- perovskite SrZrO3 supercell of 8 formula units with 2 Zr replaced by Nb and 1 Sr removed, lowest-energy config. found, stress = 0, SG P1, pseudocubic a ≤ b ≤ c, single domain, 0 K, const. strain: r2SCAN+rVV10 with PBEsol's Born charges and ε∞ (remark: this method missed its lab check; the cell is polar, so this may be a frozen ferroelectric's response) smallest principal static dielectric constant εs,min 45.7, intermediate principal component of the diagonalized static dielectric tensor 54.7, largest principal zero-frequency dielectric constant 60.6
- perovskite-phase SrZrO3 with Sr and O vacancies (1 and 1, respectively, per 8 formula units), minimum-energy configuration among those sampled, fully optimized, Pm symmetry, a ≤ b ≤ c in pseudocubic notation, monodomain, clamped-cell response at 0 K: DFT-LDA (remark: the same calculation in r2SCAN+rVV10 missed its lab check) smallest principal static dielectric constant εs,min 24.5, intermediate principal component of the diagonalized static dielectric tensor 29.1, largest principal zero-frequency dielectric constant 29.9
- BaTiO3 in the perovskite structure with 1 Mg and 2 La substituting for Ti and Ba, respectively, per 8 f.u., single-domain Cm phase, lowest-energy configuration sampled, clamped at its stress-free lattice, 0 K, pseudocubic axes ordered a ≤ b ≤ c: DFT (PBEsol) (remark: the same calculation in r2SCAN+rVV10 missed its lab check; a very soft mode makes the permittivity uncertain along one axis; functionals disagree on whether it's polar; the cell is polar, so this may be a frozen ferroelectric's response) smallest principal static dielectric constant εs,min 41.7, intermediate principal component of the diagonalized static dielectric tensor 67.7, largest principal zero-frequency dielectric constant 520
- periodically repeated stack of (100)-oriented TiO2 and SiO2 layers on a common anatase lattice, 2 and 2 cation planes in turn, stress-free, space group P2/m, the ideal anatase cell's axes, single domain at 0 K and fixed strain: DFT (PBEsol) (remark: the same calculation in r2SCAN+rVV10 missed its lab check) smallest principal static dielectric constant εs,min 11.1, intermediate principal component of the diagonalized static dielectric tensor 15.2, largest principal zero-frequency dielectric constant 23.6